Simulation summary

Compound & Symmetry & System & Theory & Remark & Substitution energy [eV] \\
\hline
Mn₂Co₅Ni & I4/mmm, No. 139 & substitutional lithium impurity at the manganese site, 1 out of 8 & r2SCAN & - & 0.94 \\
La2PtPdP2 & P-6m2 & Se substituting for P (next to 3 Pd), 1 in 8 & HSE06 & - & -0.13 \\
InGa2As3 & Pmm2 & Al substituting for Ga (site 2 of 3), 1 in 8 & LDA & doubtful: it includes the strain energy of another functional's geometry & -0.28 \\
Nb6Al7 & R-3m & Hg substituting for Al (6-fold site), 1 in 28 & MACE-MPA-0 (machine-learned potential) & - & 0.91 \\
InGaO₃ II & - & substitutional lutetium impurity at the indium site, 1 out of 6 & r2SCAN & - & -4.79 \\
ZrTi₂N₄ & Cmcm, No. 63 & substitutional antimony impurity at the titanium site, 1 out of 12 & r2SCAN & - & 5.38 \\
Y₃Pd₂Zn & P4/mmm, No. 123 & substitutional cobalt impurity at the palladium site, 1 out of 8 & r2SCAN & - & 1.96 \\
L12 NbRu₃ & - & substitutional tungsten impurity at the niobium site, 1 out of 8 & r2SCAN & - & 0.50 \\
Ti₃NbC₂N₂ & R3m, No. 160 & substitutional phosphorus impurity at the carbon site (next to 6 Ti), 1 out of 8 & SevenNet-l3i5 (machine-learned potential) & - & 0.45 \\
CoGa₅ & I4/mcm, No. 140 & substitutional aluminum impurity at the gallium site (2-fold site), 1 out of 20 & PET-MAD-S 1.6 (machine-learned potential) & - & -0.26 \\
Sr₂PdZn₅ & P2₁/m, No. 11 & substitutional copper impurity at the zinc site (3-fold site), 1 out of 20 & optPBE-vdW & doubtful: it includes the strain energy of another functional's geometry & 0.41 \\
TaW₂MoP₄ & P3m1, No. 156 & substitutional antimony impurity at the phosphorus site (next to 3 Mo and 3 W), 1 out of 16 & PBEsol & - & 2.96 \\
ZrTi₂Al₅ & I4/mmm, No. 139 & substitutional tin impurity at the aluminum site (next to 8 Al and 4 Zr), 1 out of 25 & HSE06 & doubtful: it includes the strain energy of another functional's geometry & 0.66 \\
B8 AlP & - & substitutional molybdenum impurity at the aluminum site, 1 out of 24 & BLYP & doubtful: it includes the strain energy of another functional's geometry & 0.93 \\
AlB2-type MnB2 & P6/mmm & Li substituting for Mn, 1 in 8 & PBEsol & not the ground state & 0.08 \\
Ba₃Mn₂WO₉ & P-3m1, No. 164 & substitutional magnesium impurity at the manganese site, 1 out of 4 & r2SCAN & - & -1.59 \\
MgB4 & Pnma & Au substituting for B (6-fold site), 1 in 32 & AM05 & doubtful: it includes the strain energy of another functional's geometry & 3.76 \\
monoclinic Ga₂S₃ & - & substitutional manganese impurity at the gallium site (site 1 of 2), 1 out of 24 & r2SCAN+rVV10 & doubtful: it includes the strain energy of another functional's geometry & 0.58 \\
B11 TiAu & P4/nmm & As substituting for Au, 1 in 16 & PET-OMat-S (machine-learned potential) & - & 0.16 \\
Sn₄PtS₁₀ & P-3m1, No. 164 & substitutional antimony impurity at the sulfur site (site 3 of 5), 1 out of 30 & LDA & doubtful: it includes the strain energy of another functional's geometry & 2.16 \\
Rh₄NiZnIn₂ & P4/mmm, No. 123 & substitutional gold impurity at the zinc site, 1 out of 4 & r2SCAN & - & 1.32 \\
Ti5Sn3 & P63/mcm & Be substituting for Sn, 1 in 12 & HSE06 & - & 1.08 \\
WSTe & P1 & As substituting for Te (site 1 of 4), 1 in 8 & mBEEF & doubtful: it includes the strain energy of another functional's geometry & 0.61 \\
In4N2PAs & P1 & S substituting for N (site 1 of 2), 1 in 8 & vdW-DF-cx & doubtful: it includes the strain energy of another functional's geometry & -1.90 \\